Simulation summary

DFT (r2SCAN) gives a Cu-on-Si substitution in quartz (SiO2) (P3_221, #154) (remark: the spin is unsure) an on-site magnetic moment of Cu in the -1 charge state, integrated over the PAW sphere of 1.03 μ_B and an on-site magnetic moment of Cu in the -2 charge state, integrated over the PAW sphere of 0.73 μ_B.
DFT (r2SCAN) predicts that interstitial Cu in zircon (ZrSiO4) (remark: the spin is unsure; a lower state may be missing) has an on-site magnetic moment of Cu in the +2 charge state, integrated over the PAW sphere of 0.61 μ_B.
r2SCAN+rVV10 predicts that Cu on B's site in h-BN (P63/mmc) (remark: the spin is unsure) has an on-site magnetic moment of Cu in the -1 charge state, integrated over the PAW sphere of 0.47 μ_B.
DFT (r2SCAN) predicts that interstitial Cu in Al2MgO4 spinel (Fd-3m, #227) (remark: the spin is unsure; a lower state may be missing; this charge state isn't settled) has an on-site magnetic moment of Cu in the +3 charge state, integrated over the PAW sphere of 0.90 μ_B and an on-site magnetic moment of Cu in the +2 charge state, integrated over the PAW sphere of 0.64 μ_B.